| Crystal | Symmetry | System | Functional | Remark | Isotropic ²⁷Al hyperfine coupling a [MHz] | Axial ²⁷Al hyperfine coupling b (A∥ = a + 2b) [MHz] |
|---|---|---|---|---|---|---|
| wurtzite AlN | P63mc, #186 | nearest-neighbor Zr_Al–O_N pair, charge -1, spin 1/2, about Cs symmetry, nucleus: Al with 3 N at 1.93 to 1.96 Å, 2.7 Å from the atom with the most spin | DFT-HSE06 | the isotropic part lacks core polarization | -79.2 | -5.31 |
| alpha-Al2O3 | - | nearest-neighbor Zn_Al–La_Al pair, charge 0, spin 1/2, about C1 symmetry, nucleus: Al with 6 O at 1.85 to 1.96 Å, 1.9 Å from the atom with the most spin | DFT-HSE06 | the isotropic part lacks core polarization | -12.0 | 1.98 |